DFT results

gaseous InCl3(thf)⁺, doublet, cation of: trichloro(tetrahydrofuran)indium / ωB97X-D3(BJ) / highest Hirshfeld atomic spin density on any Cl atom: 0.50 / Hirshfeld spin population on the tetrahydrofuran ligand: 0.00
wurtzite AlN with Mg on 8.33% of the cation sites and Hf on 8.33% of the cation sites, (0001) film at -2% biaxial strain, one quasi-random Al40Mg4Hf4N48 cell / DFT-LDA (remark: not checked against measurements) / a: 3.092 Å / c-axis lattice parameter: 5.040 Å
a-Al2O3 slab with 7.2 surface OH per nm², reaction O-H* + HfCl4 → O-HfCl3* + HCl, 10 Pa gas pressure, 1.11 nm² cell / transition-state theory on rev-vdW-DF2//r2SCAN+rVV10 (remark: this method missed its lab check on sticking probabilities; one patch of a glass that a learned potential made; other bonds change too; the saddle may be that of another motion; the slab has a lower form) / log10 of the backward rate constant (s⁻¹) at 250 °C: 12.6 / base-10 logarithm of the reactive sticking coefficient, 250 °C: 0.0
amorphous ternary oxide containing indium and zinc in a mole ratio of 1 to 3, Zn atom (bonded to 4 O; 2.90 Å from the defect) at interstitial H (charge +1; as a hydroxyl; nearest metals Zn at 2.4 Å, Zn at 2.4 Å, Zn at 2.5 Å, Zn at 2.9 Å and Zn at 2.9 Å) / r2SCAN meta-GGA (remark: such values missed their lab check; a learned potential made the glass) / electric quadrupole interaction constant C_Q(⁶⁷Zn): 32.8 MHz / quadrupolar asymmetry: 0.22
α-quartz SiO2 [P3221], Al on Si's site next to N on O's site, charge +1, spin 1/2, about C1 symmetry, nucleus: O with 2 Si at 1.59 to 1.63 Å, 2.73 Å from the atom with the most spin / HSE06 hybrid DFT / principal component of A(¹⁷O) with the smallest absolute value: -1.45 MHz / principal component of A(¹⁷O) with the second-largest magnitude: -1.53 MHz / ¹⁷O principal hyperfine coupling constant (largest in magnitude): -13.1 MHz / core correction A1c to the ¹⁷O Fermi-contact hyperfine coupling: 2.89 MHz
a-Ta2O5 slab with 4.7 surface OH per nm², reaction O-H* + Ru(tmm)(CO)3 → O-Ru(CO)3(tmm·H)* (Ru(tmm)(CO)3 = tricarbonyl(trimethylenemethane)ruthenium) at a full inhibitor layer of aniline (bound by aniline + OH* → C6H6N* + H2O; 3.9 per nm²), less one molecule per cell,, 1.27 nm² supercell / ωB97M-V//r2SCAN+rVV10 (remark: not checked against measurements; one patch of a glass that a learned potential made; the slab has a lower form) / energy of the transition state with respect to the separated reactants: 0.58 eV / ΔE‡ (from the adsorbed state): 1.30 eV / TS energy on the inhibited surface relative to that on the uninhibited surface, each at its best site: 0.34 eV / ΔE_rxn (separated reactants → adsorbed products): -0.81 eV
amorphous 5:1:3 indium-gallium-zinc oxide, In atom (bonded to 6 O at 2.04 to 2.41 Å) (the lower in coupling of 2 such), pristine structure from quench run 4 / LAK on r2SCAN geometries (remark: such values missed their lab check, which had only other elements; a learned potential made the glass) / C_Q (e²qQ/h) of ¹¹⁵In: -349 MHz
Au2Al [Pnma, No. 62], r2SCAN-optimized geometry with lattice parameters b < a < c / LAK + Boltzmann transport with a constant mean free path (remark: the same calculation in r2SCAN missed its lab check) / ordinary Hall coefficient R0 at 295 K in a weak field parallel to a (negative for electron-like carriers): 2.66 ×10⁻¹⁰ m³/C / ordinary low-field Hall coefficient RH for B ∥ b at 295 K (negative for electrons): 0.821 ×10⁻¹⁰ m³/C / ordinary Hall resistivity per unit field ρH/B at 295 K for weak B along c (negative for electron-like conduction): 4.85 ×10⁻¹⁰ m³/C / orientation-averaged normal Hall coefficient at 295 K (low field, negative for n-type conduction): 2.78 ×10⁻¹⁰ m³/C